First-principles data

HSE06 predicts that hydrogen interstitial near the interface between monoclinic HfO2(001) and amorphous SiO2 (0.5 Å into the amorphous SiO2 from interface 1, bonded to 1 O at charge +1, bonded to 2 Hf at charge -1) (remark: one site in one model; the H stays a proton, with its electrons on the stack's own atoms; this method missed its lab check) has an isotropic Hf-177 hyperfine coupling constant of the atom with the largest spin density, charge state 0 of 1.0 MHz. transition-state theory on optB88-vdW//r2SCAN+rVV10 predicts that the reaction Hf(NMe2)4 → Hf(NMe2)3* + NMe2* (Hf(NMe2)4 = tetrakis(dimethylamido)hafnium) at a full inhibitor layer of pyridine (bound by pyridine → pyridine*; 2.5 per nm²) on bare Ru(0001) (1.57 nm² cell, gas at 10 Pa) (remark: not checked against measurements; from a constrained structure, not a true saddle; with estimated vibrations) has a log10 of the first-order rate constant for reaction of the adsorbed species, in s⁻¹, at 250 °C of -14.6. ωB97X-D3(BJ) predicts that the gas-phase reaction MoO2Br2 + SiH(OSiH3)3 → MoH(O)(OSi(OSiH3)3)Br2 (second reactant: a molecular model of a hydride; surface modeled: silica) has a Hirshfeld charge at the Mo center of the product of 0.78 e and a Si Hirshfeld charge (reaction site, product) of 0.59 e. rev-vdW-DF2 on r2SCAN+rVV10 geometries predicts that h-BN monolayer, free-standing, with a 21.8° tilt grain boundary of 5- and 7-membered rings with like-atom N-N bonds, and one Ti atom (remark: not checked against measurements; a lower path may be missing; the highest hop lies on one face, not in the crossing) has an energy barrier for passing through the monolayer from its lowest-energy site of 3.40 eV. r2SCAN ΔSCF on r2SCAN+rVV10 geometries gives a surface O atom (bonded to 3 Hf; 3.9 Å below the adsorbate-free surface's top heavy atom) beside reacted MoOCl4 (split into Cl3MoO (on O) and Cl (on Hf)) on a-HfO2 with OH coverage of 6.7 nm⁻² (coverage 0.84 per nm²) (remark: its lab check passed, but had no case like this; one small patch, and a learned potential made the glass; other products may be lower) an O 1s core ionization energy (relative to the vacuum level of the surface with no adsorbate, calibrated using one experimental peak) of 534.16 eV, an O 1s CLS relative to the substrate component of -0.19 eV, an O 1s CLS in the initial-state approximation, relative to the substrate peak of -0.25 eV and a ΔBE_final(O 1s) vs. substrate peak of 0.06 eV. r2SCAN+rVV10 predicts that BF3 on 4H-polytype SiC(0001) whose top Si atoms each carry one OH (coverage 1.02 per nm², intact) (remark: an idealized termination) has a deformation energy of the surface of 0.54 eV, an adsorbate distortion energy of 1.16 eV, an adsorbate-surface interaction energy relative to the deformed fragments of -2.26 eV, an E_ads,nl (nonlocal dispersion part of the adsorption energy) of -0.22 eV, a ΔZPE of adsorption of 0.03 eV and a largest harmonic wavenumber of the adsorbed species of 1254 cm^-1. r2SCAN + a wind-force scattering model gives the exchange of a solute In atom with a neighboring Ir vacancy in Ir (Fm-3m, No. 225) (2.72 Å jump with fractional vector 0, 0.5, 0.5) (remark: this method missed its lab check; its sign is often wrong in transition metals) a wind effective valence times resistivity, K, with the current parallel to the atomic jump (negative sign for a wind force along the electron flow) of 46 μΩ·cm. BEEF-vdW on rescaled rev-vdW-DF2 geometries gives an interstitial H atom beneath the ScSi(010) surface with Sc termination (axes c < a < b, 1.7 H atoms/nm², most stable site 2.15 to 4.3 Å deep) (remark: the same calculation in rev-vdW-DF2 missed its lab check on pure metals) an incorporation energy of H with μ_H = ½ E(H2) (gas-phase molecule, negative if exothermic) of -0.03 eV and an energy relative to adsorbed H of 0.22 eV.